Computed values

Compound; Case; Functional; Remark; Result
Rh(hfac)(CO)₂* → Rh(hfac)(CO)* + CO* on Rh(211) with 5.6 O atoms nm⁻² preadsorbed; 1.78 nm² cell, hfac: hexafluoroacetylacetonate; harmonic transition-state theory on rev-vdW-DF2; "this method missed its lab check on clean surfaces' barriers; may be too fast, as any rise to the separated fragments isn't counted"; "base-10 logarithm of the forward reaction rate constant in s⁻¹ at 200 °C 10.8; base-10 logarithm of the forward reaction rate constant in s⁻¹ at 300 °C 11.2; base-10 logarithm of the forward reaction rate constant in s⁻¹ at 400 °C 11.4; log10(reaction probability per collision from the gas) at 300 °C, site blocking by the layer ignored 0.0"
reaction CoCp(CO)2* → CoCp(CO)* + CO* on Si-terminated CoSi2(111) precovered with 3.4 (Cp) per nm²; 1.49 nm² surface supercell; harmonic transition-state theory on rev-vdW-DF2; "this method missed its lab check on clean surfaces' barriers; the barrier may be far too high, as the path may not begin at the reactant's lowest pose; the layer rearranges into a higher form than its reference, and a lower one may exist; the search may have missed a lower arrangement of the layer; may be too fast, as any rise to the separated fragments isn't counted"; "base-10 logarithm of the forward reaction rate constant in s⁻¹ at 200 °C -3.0; base-10 logarithm of the forward reaction rate constant in s⁻¹ at 300 °C -0.6; base-10 logarithm of the forward reaction rate constant in s⁻¹ at 400 °C 1.0; log10(reaction probability per collision from the gas) at 300 °C, site blocking by the layer ignored -12.6"
COOH* → COH* + O* on Ir(100); -; harmonic transition-state theory on rev-vdW-DF2; this method missed its lab check on barriers; "base-10 logarithm of the forward reaction rate constant in s⁻¹ at 200 °C 4.6; base-10 logarithm of the forward reaction rate constant in s⁻¹ at 300 °C 6.0; base-10 logarithm of the forward reaction rate constant in s⁻¹ at 400 °C 7.0; log10 of the reverse rate constant in s⁻¹ at 300 °C, per site at unit coverages 6.6"
reaction CuCl* → Cu* + Cl* on Al/Cu-terminated η2-CuAl(001) (axes b < c < a); -; harmonic transition-state theory on r²SCAN+rVV10//rev-vdW-DF2; the same calculation in rev-vdW-DF2 missed its lab check on barriers; "base-10 logarithm of the forward reaction rate constant in s⁻¹ at 200 °C 6.1; base-10 logarithm of the forward reaction rate constant in s⁻¹ at 300 °C 7.3; base-10 logarithm of the forward reaction rate constant in s⁻¹ at 400 °C 8.0; log10 of the reverse rate constant in s⁻¹ at 300 °C, per site at unit coverages 10.6; log10 of the reaction probability per gas-surface collision at 300 °C 0.0"
reaction Al(CH3CH(CH2)CH3)2(Me-amd)* → Al(CH3CH(CH2)CH3)(Me-amd)* + CH3CH(CH2)CH3* on Al-terminated NiAl(100); Me-amd: N,N'-dimethylacetamidinate; harmonic transition-state theory on rev-vdW-DF2; "this method missed its lab check on barriers; the saddle is mainly another motion than the bond's breaking"; "base-10 logarithm of the forward reaction rate constant in s⁻¹ at 200 °C 11.7; base-10 logarithm of the forward reaction rate constant in s⁻¹ at 300 °C 11.8; base-10 logarithm of the forward reaction rate constant in s⁻¹ at 400 °C 11.9; log10 of the reverse rate constant in s⁻¹ at 300 °C, per site at unit coverages 2.7; log10 of the reaction probability per gas-surface collision at 300 °C 0.0"
HCHO* → HCO* + H* on Ru(0001) precovered with 2.9 CH₂CHCH₂/nm²; 1.02 nm² surface supercell; harmonic transition-state theory on optB88-vdW//rev-vdW-DF2; the same calculation in rev-vdW-DF2 missed its lab check on clean surfaces' barriers; "base-10 logarithm of the forward reaction rate constant in s⁻¹ at 200 °C 12.0; base-10 logarithm of the forward reaction rate constant in s⁻¹ at 300 °C 12.2; base-10 logarithm of the forward reaction rate constant in s⁻¹ at 400 °C 12.4"
SiBr₃N(CH₃)₂* dissociation to SiBr₂N(CH₃)₂* and Br* on C54-phase TiSi₂(131) with mixed Si/Ti termination (indexed with a < b < c); -; harmonic transition-state theory on RPBE//rev-vdW-DF2; no saddle was found on the path; "base-10 logarithm of the forward reaction rate constant in s⁻¹ at 200 °C 8.5; base-10 logarithm of the forward reaction rate constant in s⁻¹ at 300 °C 9.2; base-10 logarithm of the forward reaction rate constant in s⁻¹ at 400 °C 9.8; log10 of the reaction probability per gas-surface collision at 300 °C -8.8"
Si₂Cl₆* dissociation to SiCl₂SiCl₃* + Cl* over Cl-precovered (6.5 nm⁻²), Si-terminated tetragonal MoSi₂(112); 1.24 nm² surface supercell; harmonic transition-state theory on rev-vdW-DF2; "this method missed its lab check on clean surfaces' barriers; the surface itself rearranges; the saddle has no imaginary mode on a rigid slab; the layer rearranges into a higher form than its reference, and a lower one may exist; may include a further rebuilding of the surface; the barrier may be too low, as DFT didn't follow the whole path; may be too fast, as any rise to the separated fragments isn't counted"; "base-10 logarithm of the forward reaction rate constant in s⁻¹ at 200 °C -6.1; base-10 logarithm of the forward reaction rate constant in s⁻¹ at 300 °C -2.8; base-10 logarithm of the forward reaction rate constant in s⁻¹ at 400 °C -0.4"